DFT results

GaN, indium-lithium pair (InGa–LiGa), charge -1, spin 1/2, about Cs symmetry, nucleus: Ga with 4 N at 1.88 to 1.97 Å, 3.85 Å from the atom with the most spin, mean of 2 alike by HSE06 hybrid DFT (remark: the isotropic part lacks core polarization) -> isotropic hyperfine parameter a(⁶⁹Ga) -8.70 MHz, axial hyperfine coupling constant b of ⁶⁹Ga (with A∥ = a + 2b) 0.32 MHz